DFT results

Formula; Space group; Case; Functional; Remark; Result
ordered Ge0.1Si0.9; R3m; -; PBEsol; -; mh* (harmonic average over directions) 0.206 m0
SrPbZr2O6; Pmm2; under 2.5 GPa pressure; PBEsol; doubtful; mh* (harmonic average over directions) 1.814 m0
WMo2S6; P3m1; -; GFN1-xTB (tight binding); doubtful: it relaxed to a cell whose proportions differ from the given one's by over 8%; mh* (harmonic average over directions) 0.771 m0
Ge6STe5; P1; -; MS2; -; mh* (harmonic average over directions) 0.147 m0
inverse spinel MgGa2O4; Imma; -; PBEsol; doubtful: the differences between the cells may be largely numerical noise or rounding; mh* (harmonic average over directions) 0.855 m0
ordered Si0.5Ge0.5; C2/c; under 2 GPa pressure; r2SCAN; -; mh* (harmonic average over directions) 0.165 m0
PbSrTi2O6; P4/mmm; under 20 GPa pressure; revPBE; -; mh* (harmonic average over directions) 0.479 m0
CdSn2O5; Cmcm; with the lattice vectors of ZnSn2O5; PBE; doubtful; mh* (harmonic average over directions) 1.244 m0
Ta2O5; Pmm2; uniaxial strain ε = -1.5% along [010]; PBEsol; -; "mh* (harmonic average over directions) 1.852 m0; E_strained − E_unstrained 2.369 meV atom⁻¹; σ_uniaxial (tensile > 0) -3.840 GPa"
anatase-type SnO2; -; ε_biax = -4.5% in the (100) plane; PBE; doubtful; mh* (harmonic average over directions) 2.373 m0
WMoS2Te2; -; two-dimensional crystal, both in-plane lattice constants changed by +3%; vdW-DF-cx; -; mh* (harmonic average over directions) 2.719 m0
ordered CdS0.5Se0.5; R3m; -; rSCAN; -; mh* (harmonic average over directions) 0.281 m0
Pb2GeTe3; P3m1; -; PBEsol; -; mh* (harmonic average over directions) 0.159 m0
Al6PAs3Sb2; Pmm2; -; r2SCAN; doubtful; mh* (harmonic average over directions) 0.306 m0
Na2Nb2O3Se3; R3; -; PBE; -; mh* (harmonic average over directions) 0.634 m0
Pb2ZrTiO6; P4/mmm; under 5 GPa pressure; LDA; -; mh* (harmonic average over directions) 0.405 m0
tetragonal BaTiO3; -; ε_biax = -1.2% in the (110) plane; r2SCAN; doubtful; mh* (harmonic average over directions) 1.217 m0
Bi3SbTe6; -; two-dimensional crystal; PBEsol; doubtful; mh* (harmonic average over directions) 0.438 m0
HfGeSi2O8; Imm2; +2% biaxial strain in the (001) plane; GLLB-SC; -; mh* (harmonic average over directions) 1.809 m0
InGaAl2Se6; Cm; -; MS2; doubtful; mh* (harmonic average over directions) 0.709 m0
TaNbO5; Pmm2; -3% strain along [001], no Poisson relaxation; PBE; -; "mh* (harmonic average over directions) 2.003 m0; E_strained − E_unstrained 14.47 meV atom⁻¹; σ_uniaxial (tensile > 0) -12.04 GPa"
ordered W0.5Mo0.5O3; P21; uniaxial strain ε = -1.5% along [010]; PBE; -; mh* (harmonic average over directions) 1.700 m0
AlB3N3P; Pmm2; -; GFN1-xTB (tight binding); doubtful; mh* (harmonic average over directions) 0.920 m0
cubic perovskite MgTiO3; -; -; TASK; doubtful; mh* (harmonic average over directions) 1.206 m0
ordered Sc0.6In0.4N; C2/m; uniaxial strain ε = -0.5% along [001]; PBE; doubtful: the differences between the cells may be largely numerical noise or rounding; mh* (harmonic average over directions) 0.489 m0
YSc6InN8; C2/m; -; AM05; -; mh* (harmonic average over directions) 0.379 m0
Mo4S3Se3Te2; Pm; -; PBE+D3(BJ); -; mh* (harmonic average over directions) 1.040 m0
HfZrCl8; P2; -; PBE; doubtful; mh* (harmonic average over directions) 2.152 m0
Bi3SbS3Te3; -; two-dimensional crystal; PBE; doubtful; mh* (harmonic average over directions) 0.351 m0
rhombohedral FeF3; -; -; RPBE; "not the ground state; doubtful"; mh* (harmonic average over directions) 1.651 m0
chalcopyrite NaPN2; I-42d; -2.4% biaxial strain in the (001) plane; PBE; -; "mh* (harmonic average over directions) 1.892 m0; E_strained − E_unstrained 8.316 meV atom⁻¹; ⟨σ∥⟩ (tension positive) -5.084 GPa"
Mg7PbSe6Te2; Amm2; uniaxial strain ε = +1.2% along [001]; PBEsol; -; "mh* (harmonic average over directions) 2.048 m0; E_strained − E_unstrained 0.250 meV atom⁻¹; σ_uniaxial (tensile > 0) 0.235 GPa"